Computed values

Formula, System, Functional, Remark, Result
dangling bond on a Si atom with two Si-Ge bonds and one Si-O bond near the interface of a HfO₂/SiO₂ gate stack on Si₀.₇₅Ge₀.₂₅(001) pseudomorphically strained to Si, "0.4 Å into the Si0.75Ge0.25 from interface 4, the lower (001) face of Si0.75Ge0.25 against SiO2, total charge 0, reaction: Si-H + HF → Si-F + H2", r2SCAN+rVV10, one path at one site in one model; not checked against measurements, "relative energy of the initial configuration (zero: neutral passivated defect alone + gaseous HF) -1.00 eV; energy at the top of the reaction barrier, taking the isolated uncharged passivated site plus HF in vacuum as zero 0.95 eV; ΔE of reaction, isolated reactants to isolated products -1.41 eV"
an Al dangling bond (backed by three N) near the interface of Si3N4 on the polar faces of Al0.25Ga0.75N, "0.7 Å into the Al0.25Ga0.75N from interface 1, the metal face, (0001), of Al0.25Ga0.75N against Si3N4, total charge 0, reaction: among the atoms of Al-H + HF, a step that breaks Al-H and N-H and forms H-H", r2SCAN+rVV10, one path at one site in one model; not checked against measurements, "relative energy of the initial configuration (zero: neutral passivated defect alone + gaseous HF) -1.16 eV; final-state energy E_FS measured from the neutral passivated site and gas-phase HF at infinite separation -1.33 eV; ΔE of reaction, isolated reactants to isolated products -2.02 eV"
Si dangling-bond defect of the N_2O≡Si type near the interface of Si₂N₂O on Si(001), "3.5 Å into the amorphous Si2N2O from interface 1, total charge 0, reaction: Si-H + HF → Si-F + H2", r2SCAN+rVV10, one path at one site in one model; not checked against measurements, "relative energy of the initial configuration (zero: neutral passivated defect alone + gaseous HF) -0.28 eV; energy at the top of the reaction barrier, taking the isolated uncharged passivated site plus HF in vacuum as zero 1.14 eV; ΔE of reaction, isolated reactants to isolated products -1.39 eV"
SiO₂/Si(001) (model 2), "Si dangling bond (backed by three Si, a centre of the Pb family) near the interface, 1.2 Å into the Si from interface 2, total charge 0, reaction: Si-H + HF → Si-F + H2", RPBE, one path at one site in one model; not checked against measurements, "relative energy of the initial configuration (zero: neutral passivated defect alone + gaseous HF) 0.51 eV; energy at the top of the reaction barrier, taking the isolated uncharged passivated site plus HF in vacuum as zero 1.96 eV; ΔE of reaction, isolated reactants to isolated products -0.51 eV"
"unsaturated bond on a Ga atom bonded to three N atoms, close to the interface of SiO₂ on the polar faces of GaN", "0.7 Å into the GaN from interface 1, the Ga face, (0001), of GaN against SiO2, total charge 0, reaction: Ga-H + HF → Ga-F + H2", RPBE, one path at one site in one model; the H2 is bound to the site; an end point may not be fully relaxed; not checked against measurements, "relative energy of the initial configuration (zero: neutral passivated defect alone + gaseous HF) 0.26 eV; ΔE of reaction, isolated reactants to isolated products -0.36 eV"
"an As dangling bond (backed by one As, one Ga and one In) near the interface of Al2O3 on As-terminated In0.5Ga0.5As(001)", "1.3 Å into the In0.5Ga0.5As from interface 1, the upper As-terminated (001) face of In0.5Ga0.5As against Al2O3, total charge 0, reaction: As-H + HF → As-F + H2", HSE06, one path at one site in one model; an end point may not be fully relaxed; the path dips below its start; not checked against measurements, relative energy of the initial configuration (zero: neutral passivated defect alone + gaseous HF) 0.09 eV
trivalent silicon defect bonded to three carbon atoms near the interface of SiO₂ on the polar faces of 4H-SiC, "0.8 Å into the 4H-SiC from interface 1, the Si face, (0001), of 4H-SiC against SiO2, total charge 0, reaction: Si-H + HF → Si-F + H2", r2SCAN+rVV10, one path at one site in one model; not checked against measurements, "relative energy of the initial configuration (zero: neutral passivated defect alone + gaseous HF) -0.57 eV; energy at the top of the reaction barrier, taking the isolated uncharged passivated site plus HF in vacuum as zero 0.77 eV; final-state energy E_FS measured from the neutral passivated site and gas-phase HF at infinite separation -1.19 eV; ΔE of reaction, isolated reactants to isolated products -1.15 eV"
Si4O5N2 on Si(001), "Si dangling bond (backed by three Si, a model of the Pb1 centre) near the interface, 1.0 Å into the Si from interface 2, total charge 0, reaction: Si-H + HF → Si-F + H2", HSE06, one path at one site in one model; not checked against measurements, "relative energy of the initial configuration (zero: neutral passivated defect alone + gaseous HF) 0.48 eV; energy at the top of the reaction barrier, taking the isolated uncharged passivated site plus HF in vacuum as zero 1.90 eV; final-state energy E_FS measured from the neutral passivated site and gas-phase HF at infinite separation 0.07 eV; ΔE of reaction, isolated reactants to isolated products -0.57 eV"
SiO2 on Si0.75Ge0.25(001) strained to Si, "Si dangling bond (backed by two Si and one Ge, a model of the Pb1 centre) near the interface, 1.0 Å into the Si0.75Ge0.25 from interface 1, total charge 0, reaction: Si-H + HF → Si-F + H2", HSE06, one path at one site in one model; the reactants have a lower arrangement; not checked against measurements, relative energy of the initial configuration (zero: neutral passivated defect alone + gaseous HF) 0.08 eV
Si DB with Si_2O backbonding near the interface of HfO₂/SiO₂/Si(001), "0.6 Å into the Si from interface 1, the upper (001) face of Si against SiO2, total charge 0, reaction: Si-H + HF → Si-F + H2", RPBE, one path at one site in one model; not checked against measurements, "relative energy of the initial configuration (zero: neutral passivated defect alone + gaseous HF) 1.07 eV; energy at the top of the reaction barrier, taking the isolated uncharged passivated site plus HF in vacuum as zero 1.64 eV; final-state energy E_FS measured from the neutral passivated site and gas-phase HF at infinite separation -0.97 eV; ΔE of reaction, isolated reactants to isolated products -0.97 eV"
"near-interface Ge dangling bond backed by three O, GeO₂ on Ge(001)", "3.7 Å into the amorphous GeO2 from interface 2, total charge 0, reaction: Ge-H + HF → Ge-F + H2", HSE06, one path at one site in one model; not checked against measurements, "relative energy of the initial configuration (zero: neutral passivated defect alone + gaseous HF) -0.24 eV; energy at the top of the reaction barrier, taking the isolated uncharged passivated site plus HF in vacuum as zero 1.66 eV; final-state energy E_FS measured from the neutral passivated site and gas-phase HF at infinite separation -0.18 eV; ΔE of reaction, isolated reactants to isolated products -0.17 eV"